Simulation summary

r²SCAN+U gives the manganese rhodium sulfide Mn₂Rh₂S₅ [P3m1] a total magnetic moment per atom of 0.0 μ_B/atom.
r²SCAN gives Y3Rh2Sb3 [R-3m] a ΔH_f of -1.1 eV/atom.
r²SCAN gives the yttrium boride YB₆ [Pm-3m] a ΔH_f of -0.5 eV/atom.
r²SCAN+U gives α-Cu₃O₈V₂ [P-1] a modulus of rigidity (G) of 34 GPa and a Young's modulus (Y) of 90 GPa.
r²SCAN predicts that AlAu₂SnThY [P-4m2] has a B_0 of 93 GPa.
GGA-PBEsol gives the lithium calcium nickel nitride LiCa₂NiN₂ [P4₂/mnm] a volume per atom of 15 A^3/atom.
r²SCAN gives the (21-30) surface of hexagonal Mn3Ge [P63/mmc] an electron work function of 4.1 eV.
r²SCAN+rVV10 predicts that the copper cobalt gold selenide CuCoAuSe₃ [Pm] has a ΔH_f of -0.2 eV/atom.
r²SCAN predicts that the strontium scandium iridium oxide SrSc₂IrO₆ [R3] has a volume per atom of 12 A^3/atom.
r²SCAN gives YVNi [P4/nmm] a ΔH_f of -0.1 eV/atom.
r²SCAN+U gives the lutetium nickel oxide LuNiO₂ [P6₃/mcm] (remark: the magnetic order is undecided) a largest local moment of 1.06 Bohr magnetons, a μ_0M of 0.20 T and an energy of the lowest non-ferromagnetic order relative to the ferromagnetic state of 0.0 meV per magnetic atom.
r²SCAN gives BaIr2O5 [P-1] a ΔH_f of -1.4 eV/atom.
r²SCAN, by a search for non-collinear orders predicts that the magnesium iron oxide MgFe₂O₄ [I-43d] has a total magnetic moment allowing for noncollinear order of 0.00 μB per formula unit.
G₀W₀@r²SCAN gives the mercury chromium oxide HgCrO₄ [Cmcm] a theoretical E_g,dir − E_g (G0W0, no excitonic effects) of 0.00 eV.
r²SCAN+U predicts that Cs2SrFe12O20 [Fm-3] has a modulus of rigidity (G) of 31 GPa and a Young's modulus (Y) of 81 GPa.
r²SCAN+U+rVV10 predicts that the vanadium fluoride VF₃ [R-3c] (remark: the magnetic order is undecided) has a total magnetic moment per atom of 0.5 μ_B/atom.
r²SCAN+rVV10 predicts that the indium tin oxide In₂SnO₄ [P2₁/c] has a total magnetic moment per atom of 0.0 μ_B/atom.
r²SCAN+rVV10 gives NPTi₂ [Pnma] a volume per atom of 13 A^3/atom.
r²SCAN+U predicts that the copper vanadium oxide Cu₂VO₃ [P-1] has a volume per atom of 11 A^3/atom.
r²SCAN predicts that the Nb-V-Zn compound NbV₅Zn₂ [P-4m2] has a ΔH_f of 0.0 eV/atom.
HSE gives S₇Te [P2₁2₁2₁] a theoretical electronic band gap of 2.6 eV.
DFT (r²SCAN) gives double perovskite Ca₂FeO₆Os [P2₁/c] (start: r²SCAN) a r²SCAN bandgap before the G₀W₀ correction of 0.99 eV.
r²SCAN gives Sr5GeAs2 [Pnma] a total magnetic moment per atom of 0.0 μ_B/atom.
r²SCAN+rVV10 gives AgZn2InTe4 [I-4] a total magnetic moment per atom of 0.0 μ_B/atom.